Computed values

Q: What does r2SCAN give for Ca4SeSr2Te5 (No. 12) (+2% uniaxial strain along [010], other dimensions held) (remark: doubtful)?
A: The m_e* is 0.38 m_0.

Q: What does PBEsol give for F6HgRb2Ru (No. 225)?
A: The maximum local spin moment is 1.550 μB.

Q: What does r2SCAN give for Rh3Ta (No. 194) (on the lattice of TaCo3)?
A: The electronic density of states near the Fermi level (within about 0.2 eV) is 0.448 states/eV per atom, the shear modulus (VRH average) is 290.0 GPa, the VRH-averaged elastic modulus E is 764.5 GPa, the second-order elastic constant C11 is 1106 GPa, the second-order elastic constant C12 is 520.1 GPa and the second-order elastic constant C13 is 457.2 GPa.

Q: What does r2SCAN give for Cd3HgSSe3 (No. 6)?
A: The calculated band-gap energy is 0.7 eV.

Task: estimate the PBEsol result for Hg4S3Te3Zn2 (No. 156) (at 3 GPa).
Answer: mean atomic volume 26 Å³ per atom

Q: What does r2SCAN give for V3Nb3Ge2Si (P-62m) (at 5 GPa)?
A: The electronic density of states near the Fermi level (within about 0.2 eV) is 0.300 states/eV per atom, the spin polarisation near the Fermi level is -24.18 % and the maximum local spin moment is 1.337 μB.

Q: What does r2SCAN give for Ge3N4O2Si (No. 1) (+4.5% biaxial strain in the (001) plane)?
A: The mean atomic volume is 14 Å³ per atom.

Q: What does rev-vdW-DF2 give for NSr2 (No. 166)?
A: The electronic density of states near the Fermi level (within about 0.2 eV) is 0.332 states/eV per atom and the mean magnitude of the group velocity on the Fermi surface is 4.619 10⁵ m/s.